First-principles data

Q: What does r2SCAN+rVV10 give for Rb$_2$Cd$_3$SnBi$_4$ (space group P$\bar{4}$m2)?
A: The magnetic moment is 0.00 μB per atom.

Task: estimate the r2SCAN+U result for Li$_3$FeF$_6$ (space group C2).
Answer: magnetic moment 0.00 μB per atom

Task: estimate the r2SCAN+rVV10 result for LaAgSb$_2$ (space group Imm2).
Answer: magnetic moment 0.00 μB per atom

Q: What does r2SCAN+rVV10 give for WOBr3 (space group Immm)?
A: The magnetic moment is 0.00 μB per atom.